Within r2SCAN meta-GGA, the P_O defect in low quartz (silica) (net spin 1 μB at charge +2 and 2 μB at charge +1, in a metastable form at charge +2) (remark: it has rearranged away from the named sites; the spin is unsure; a lower electronic state was found; such energies were too low in their lab check) is found to have a vertical optical emission energy, conduction band to defect, charge +2 before capture of 3.18 eV and a vertical photoionisation energy for hole release from charge state +2 of 3.42 eV.
Within HISS, the Cr_Ga defect in monoclinic gallium oxide (on the Ga site with 4 O neighbours at a mean 1.84 Å, net spin 0 μB at charge +3 and 1 μB at charge +2) (remark: such values missed their lab check) is found to have a vertical optical emission energy, conduction band to defect, charge +3 before capture of 3.60 eV.
The V_O defect in o-hafnium oxide (space group Pca2₁) (on the O site with 4 Hf neighbours at a mean 2.18 Å, net spin 1 μB at charge +1 and 0 μB at charge 0, in a metastable form at charge +1) was studied in r2SCAN meta-GGA (remark: such energies were too low in their lab check), where its vertical optical emission energy, conduction band to defect, charge +1 before capture equals 0.89 eV, its vertical excitation energy from the defect level to the CBM, initial charge state 0 equals 2.81 eV, its vertical transition energy for radiative hole capture, initial charge state 0 equals 2.13 eV and its vertical photoionisation energy for hole release from charge state +1 equals 4.05 eV.
The V_Ge–Fᵢ pair in zincblende Si₀.₅Ge₀.₅ (an ordered alloy, net spin 0 μB at charge +1 and 1 μB at charge 0) was studied in HISS (remark: the same atoms are lower as another defect; one charge is never the lowest (negative U); such values missed their lab check), where its vertical optical emission energy, conduction band to defect, charge +1 before capture equals 0.91 eV, its vertical excitation energy from the defect level to the CBM, initial charge state 0 equals 1.31 eV and its vertical photoionisation energy for hole release from charge state +1 equals 0.44 eV.
The Mn_Si defect in 4H-silicon carbide (on the hexagonal site of Si, net spin 4 μB at charge -1 and 5 μB at charge -2) was studied in HSE06 hybrid DFT (remark: such energies were too low in their lab check), where its vertical optical emission energy, conduction band to defect, charge -1 before capture equals 0.68 eV, its vertical excitation energy from the defect level to the CBM, initial charge state -2 equals 1.39 eV, its vertical transition energy for radiative hole capture, initial charge state -2 equals 1.75 eV and its vertical photoionisation energy for hole release from charge state -1 equals 2.46 eV.
Be on Si's site in diamond cubic Si (space group Fd-3m) (net spin 0 μB at charge 0 and 1 μB at charge -1) was studied in HSE06 hybrid DFT (remark: the spin is unsure; depends on the cell's size; such energies were too low in their lab check), where its vertical optical emission energy, conduction band to defect, charge 0 before capture equals 1.03 eV, its vertical excitation energy from the defect level to the CBM, initial charge state -1 equals 1.07 eV, its vertical transition energy for radiative hole capture, initial charge state -1 equals 0.06 eV and its vertical photoionisation energy for hole release from charge state 0 equals 0.11 eV.
Within r2SCAN meta-GGA, the Ir_Al defect in α-alumina (space group R-3c) (net spin 3 μB at charge +3 and 2 μB at charge +2) (remark: one charge would lose its carrier to a band; such energies were too low in their lab check) is found to have a vertical optical emission energy, conduction band to defect, charge +3 before capture of 6.51 eV and a vertical photoionisation energy for hole release from charge state +3 of 0.64 eV.
The Li_Zr defect in monoclinic zirconia (net spin 1 μB at charge -2 and 0 μB at charge -3) was studied in r2SCAN meta-GGA (remark: one charge is never the lowest (negative U); such energies were too low in their lab check), where its vertical optical emission energy, conduction band to defect, charge -2 before capture equals 2.29 eV.
A vacancy of In in InGaZnO4 (space group P2/m) (with its cations ordered, on the In site with 6 O neighbours at a mean 2.19 Å, net spin 1 μB at charge -2 and 0 μB at charge -3) was studied in DD-r²SCAN (remark: such values missed their lab check), where its vertical optical emission energy, conduction band to defect, charge -2 before capture equals 0.63 eV, its vertical excitation energy from the defect level to the CBM, initial charge state -3 equals 3.10 eV, its vertical transition energy for radiative hole capture, initial charge state -3 equals 0.98 eV and its vertical photoionisation energy for hole release from charge state -2 equals 3.45 eV.
The Mg_Hf defect in ordered Hf₀.₅Zr₀.₅O₂ (space group Pc) (net spin 1 μB at charge -1 and 0 μB at charge -2) was studied in HISS (remark: one charge is never the lowest (negative U); such values missed their lab check), where its vertical optical emission energy, conduction band to defect, charge -1 before capture equals 3.25 eV and its vertical excitation energy from the defect level to the CBM, initial charge state -2 equals 6.34 eV.
Within HSE06 hybrid DFT, Sn on Ga's site next to a vacancy of Ga in wurtzite GaN (space group P63mc) (net spin 2 μB at charge 0 and 1 μB at charge -1) (remark: such energies were too low in their lab check) is found to have a vertical optical emission energy, conduction band to defect, charge 0 before capture of 1.10 eV, a vertical excitation energy from the defect level to the CBM, initial charge state -1 of 2.27 eV, a vertical transition energy for radiative hole capture, initial charge state -1 of 0.94 eV and a vertical photoionisation energy for hole release from charge state 0 of 2.11 eV.
The Zr_Si defect in β-silicon nitride (net spin 0 μB at charge 0 and 1 μB at charge -1) was studied in HISS (remark: such values missed their lab check), where its vertical optical emission energy, conduction band to defect, charge 0 before capture equals 0.78 eV, its vertical excitation energy from the defect level to the CBM, initial charge state -1 equals 2.51 eV, its vertical transition energy for radiative hole capture, initial charge state -1 equals 4.11 eV and its vertical photoionisation energy for hole release from charge state 0 equals 5.84 eV.
Within r2SCAN meta-GGA, the Si_N defect in wurtzite aluminum nitride (net spin 2 μB at charge +3 and 3 μB at charge +2) (remark: one charge is never the lowest (negative U); the spin is unsure; a lower electronic state was found; such energies were too low in their lab check) is found to have a vertical optical emission energy, conduction band to defect, charge +3 before capture of 1.87 eV and a vertical photoionisation energy for hole release from charge state +3 of 3.04 eV.
Within HSE06 hybrid DFT, the N_Ge–Si_Ge pair in alpha-germanium (net spin 0 μB at charge +1 and 1 μB at charge 0) (remark: such energies were too low in their lab check) is found to have a vertical optical emission energy, conduction band to defect, charge +1 before capture of 0.48 eV and a vertical photoionisation energy for hole release from charge state +1 of 0.31 eV.
The Hg_C defect in carbon (space group Fd-3m) (net spin 2 μB at charge 0 and 1 μB at charge -1) was studied in HSE06 hybrid DFT (remark: the spin is unsure; such energies were too low in their lab check), where its vertical optical emission energy, conduction band to defect, charge 0 before capture equals 2.42 eV, its vertical excitation energy from the defect level to the CBM, initial charge state -1 equals 2.70 eV, its vertical transition energy for radiative hole capture, initial charge state -1 equals 2.60 eV and its vertical photoionisation energy for hole release from charge state 0 equals 2.87 eV.
Within DD-r²SCAN, the V_Zn defect in B4 zinc oxide (net spin 2 μB at charge 0 and 1 μB at charge -1) (remark: such values missed their lab check) is found to have a vertical optical emission energy, conduction band to defect, charge 0 before capture of 1.13 eV, a vertical excitation energy from the defect level to the CBM, initial charge state -1 of 2.82 eV, a vertical transition energy for radiative hole capture, initial charge state -1 of 0.52 eV and a vertical photoionisation energy for hole release from charge state 0 of 2.22 eV.
The V_Si defect in zircon-type hafnium silicate (net spin 1 μB at charge -1 and 2 μB at charge -2, in a metastable form at charge -1) was studied in r2SCAN meta-GGA (remark: may be a broken-symmetry spin state; one charge is never the lowest (negative U); the spin is unsure; such energies were too low in their lab check), where its vertical optical emission energy, conduction band to defect, charge -1 before capture equals 3.59 eV, its vertical excitation energy from the defect level to the CBM, initial charge state -2 equals 5.49 eV, its vertical transition energy for radiative hole capture, initial charge state -2 equals 0.50 eV and its vertical photoionisation energy for hole release from charge state -1 equals 2.40 eV.